DFT-r2SCAN gives ThRu4B4 (space group I41/acd) a Fermi velocity v<sub>F</sub> of 2.71 10⁵ m/s. DFT-r2SCAN predicts that ThScRu<sub>4</sub> (space group F-43m) has a Fermi velocity v<sub>F</sub> of 3.49 10⁵ m/s. DFT-r2SCAN gives Ti<sub>3</sub>Ni<sub>20</sub>P<sub>6</sub> (space group R3m) a Fermi velocity v<sub>F</sub> of 1.06 10⁵ m/s. DFT-r2SCAN predicts that Pa<sub>3</sub>Tc<sub>2</sub>CoSn<sub>3</sub> (space group P-62m) has a Fermi velocity v<sub>F</sub> of 2.39 10⁵ m/s.